According to PBE, wurtzite BP [P63mc] (+3% uniaxial strain along [11-20]) has a lowest ω_opt(Γ) (< 0 if imaginary) of 212.3 cm-1.